{"compound": "polar-oriented GaN with Si3N4 overlayers", "system": "N atom (bonded to 3 Ga at 1.81 to 1.89 Å; 2.7 Å from the defect's centre; 1.2 Å into the GaN from the interface at the N face (000-1) of GaN) at an N vacancy (charge +3; 3.3 Å into the GaN from the interface at the N face (000-1) of GaN) in a stack", "method": "HSE06", "remark": "one small model of the interface", "IAO partial charge on N in the ground state [e]": -0.87}